DFT results

Compound  Symmetry  Case  Functional  Remark  Formation energy [eV]
Ir1 Sb2 Zr6  P31m  neutral interstitial zirconium (Zr_i), relative to the pure elements, supercell of 27 atoms  SCAN+rVV10  doubtful: it includes the strain energy of another functional's geometry  4.72
Au9 La1 Zn3  P-1  neutral gold vacancy (V_Au) (12-fold site), relative to the pure elements, supercell of 26 atoms  WC  doubtful: it includes the strain energy of another functional's geometry  1.36
Al6 As5 P1  Cm  neutral aluminum-on-arsenic antisite defect (Al_As) (site 2 of 3), relative to the pure elements, supercell of 36 atoms  PET-OMat-S+D3(BJ) (machine-learned potential)  -  3.74
Co1 Fe1 Ta4  I422  neutral tantalum-on-iron antisite defect (Ta_Fe), relative to the pure elements, supercell of 24 atoms  r2SCAN  -  1.89
Ga6 N1 Zr10  P-31m  neutral zirconium vacancy (V_Zr) (site 3 of 3), relative to the pure elements, supercell of 34 atoms  PBEsol  -  3.82
TlHgInCl6  P312  neutral Cl interstitial, 27-atom cell, from the pure elements  PBEsol  -  0.83
Pd9 Ta1 Zn2  P4/mmm  neutral palladium vacancy (V_Pd) (site 4 of 4), relative to the pure elements, supercell of 48 atoms  HSE06  doubtful: it includes the strain energy of another functional's geometry  1.88
As5 B1 Ga4  R3m  neutral boron vacancy (V_B), relative to the pure elements, supercell of 40 atoms  LDA  doubtful: it includes the strain energy of another functional's geometry  0.16
As3 Cd1 Cs1 Zn3  Pmm2  neutral interstitial zinc (Zn_i), relative to the pure elements, supercell of 32 atoms  LDA  doubtful: it includes the strain energy of another functional's geometry  1.32
B2 Ba1 Pt8 Sr1  P6/mmm  neutral platinum-on-boron antisite defect (Pt_B), relative to the pure elements, supercell of 36 atoms  HSE06  doubtful: it includes the strain energy of another functional's geometry  3.48
Ir1 Mo1 Rh1 W1  Pmmm  neutral iridium vacancy (V_Ir), relative to the pure elements, supercell of 32 atoms  r2SCAN  -  4.06
Al2 Cu1 Mo1  P4/mmm  neutral molybdenum-on-copper antisite defect (Mo_Cu), relative to the pure elements, supercell of 32 atoms  HSE06  doubtful: it includes the strain energy of another functional's geometry  1.69
calcium tungsten oxide  C2/c  neutral tungsten vacancy (V_W), relative to the pure elements, supercell of 24 atoms  r2SCAN  -  13.58
Cd1 Na1 S3 Sb1  C2/c  neutral sulfur vacancy (V_S) (4-fold site), relative to the pure elements, supercell of 24 atoms  optB88-vdW  doubtful: it includes the strain energy of another functional's geometry  2.02
Ir1 Mn1 Rh1 Ta1  I-4m2  neutral iridium-on-manganese antisite defect (Ir_Mn), relative to the pure elements, supercell of 32 atoms  SevenNet-l3i5 (machine-learned potential)  -  -0.44
Bi3 Ga3 Zr10  P-62m  neutral bismuth-on-zirconium antisite defect (Bi_Zr) (next to 3 Bi, 2 Ga and 10 Zr), relative to the pure elements, supercell of 32 atoms  TM  doubtful: it includes the strain energy of another functional's geometry  1.83
Ta2Ru3IrAl2  P4mm  neutral Ta-on-Al antisite (next to 8 Ru), 32-atom cell, from the pure elements  r2SCAN  -  1.35
Cu1 Hf4 Pd1  Cmmm  neutral palladium-on-copper antisite defect (Pd_Cu), relative to the pure elements, supercell of 36 atoms  PBEsol  -  -1.05
Nb5WCN5  Cm  neutral Nb vacancy (site 1 of 5), 36-atom cell, from the pure elements  MS1  doubtful: it includes the strain energy of another functional's geometry  2.53
C8 Hf7 Ti1  P4/mmm  neutral interstitial oxygen atom (O_i), relative to the pure elements, supercell of 32 atoms  AM05  doubtful: it includes the strain energy of another functional's geometry  0.45
Al1 Cr1  Fd-3m  neutral chromium-on-aluminum antisite defect (Cr_Al), Cr-rich limit, 32-atom supercell  optB88-vdW  doubtful: it includes the strain energy of another functional's geometry  0.10
Ir8 Y3 Zr1  Cm  neutral iridium vacancy (V_Ir) (site 2 of 4), relative to the pure elements, supercell of 36 atoms  r2SCAN  -  2.36
Ag2 Pd1 Sc3  P4/mmm  neutral palladium vacancy (V_Pd), relative to the pure elements, supercell of 24 atoms  revTPSS  doubtful: it includes the strain energy of another functional's geometry  2.53
Al1 Co3 Ti2  P4/mmm  neutral aluminum-on-titanium antisite defect (Al_Ti), relative to the pure elements, supercell of 24 atoms  r2SCAN  -  -0.37
Mo1 Ta3 W2  Pm  neutral tantalum vacancy (V_Ta) (next to 4 Mo, 4 Ta and 6 W), relative to the pure elements, supercell of 36 atoms  HSE06  doubtful: it includes the strain energy of another functional's geometry  4.15
Ag1 Cu9  Pmmm  neutral copper vacancy (V_Cu) (site 3 of 5), Cu-rich limit, 40-atom supercell  SevenNet-0 (machine-learned potential)  -  0.65
Ag2 As2 Ca1 Li2  R-3m  neutral silver vacancy (V_Ag), relative to the pure elements, supercell of 28 atoms  MS-B86bl  doubtful: it includes the strain energy of another functional's geometry  0.33
BaSi6  Cmcm  neutral Si vacancy (site 2 of 3), 28-atom cell, Si-rich  r2SCAN  -  0.85
In4Ga3P6As  Imm2  neutral P vacancy (site 3 of 6), 28-atom cell, from the pure elements  MACE-MPA-0 (machine-learned potential)  -  1.91
Bi1 Zr1  P213  neutral interstitial nitrogen atom (N_i), Zr-rich limit, 32-atom supercell  PBEsol  -  -0.84
In1 Pd8 Sn2  Immm  neutral palladium vacancy (V_Pd) (next to 1 In, 7 Pd and 3 Sn), relative to the pure elements, supercell of 33 atoms  SevenNet-l3i5 (machine-learned potential)  -  0.95
alpha-Bi2SeO5  -  neutral interstitial xenon atom (Xe_i), relative to the pure elements, supercell of 32 atoms  r2SCAN+rVV10  doubtful: it includes the strain energy of another functional's geometry  3.59